First-principles data

With HSE, we obtain for the (10-11) surface of LiSnAs (R-3m) (3.6 Å film) (remark: doubtful: it includes the strain energy of another functional's geometry) an E_surf of 0.4 J/m^2. With HSE, we obtain for a neutral Zn vacancy (site 1 of 3) in MgZn3O4 (P21/m) (32-atom cell, from the pure elements) (remark: doubtful: it includes the strain energy of another functional's geometry) a defect formation enthalpy ΔH_f of 6.1 eV. With GGA-PBEsol, we obtain for Ga substituting for Al (site 2 of 3) in TaIr4Al5 (P4/mmm) (1 in 20) a substitutional energy of 0.6 eV. With rev-vdW-DF2, we obtain for orthorhombic Ag2 Al4 Cu1 (Imm2) a N(E) within ~0.4 eV of E_F of 0.330 states/eV per atom. Calculations on Sn(V) in orthorhombic Ag1 Cs2 S4 V1 (Fddd) (on 1 of 4 sublattice sites) with GGA-PBEsol yield a highest spin magnetic moment among all atomic sites of 0.077 Bohr magnetons. Calculations on P(Se) (site 1 of 2) in tetragonal Al1 La5 Se8 (I-4) (on 1 of 16 sublattice sites) with HSE yield a computed largest spacing between adjacent energy levels near the Fermi level of 0.404 eV and a computed energy separation between the highest filled and lowest empty states of 0.000 eV. With r²SCAN, we obtain for NaScIn2Cl6 (R3) a cell length a of 7.336 Å and a lattice constant c of 17.63 Å. With GGA-PBEsol, we obtain for the (001) face of orthorhombic O3 Si1 Zn1 (Pnma) (9.6 Å slab) a computed band-gap energy of 2.7 eV. Calculations on neutral V(Cs) in rhombohedral Cs1 Gd1 S2 (R-3m) (28-atom supercell) with GGA-PBEsol yield a M_tot per cell of 48 Bohr magnetons and a highest spin magnetic moment among all atomic sites of 6.921 Bohr magnetons. With HISS+SOC, we obtain for a sheet of monoclinic Hf2 S4 Se2 Zr1 (Cm) (2 monolayers) (remark: doubtful) an ionisation energy of 6.8 eV. With HISS, we obtain for AlAsSe3 (C2/m) a computed largest spacing between adjacent energy levels near the Fermi level of 1.870 eV and a computed energy separation between the highest filled and lowest empty states of 1.870 eV. Calculations on the (11-20) face of hexagonal Bi1 Cu1 Sr1 (P6_3/mmc) (4.6 Å slab) with GAM yield an ionisation energy of 3.6 eV.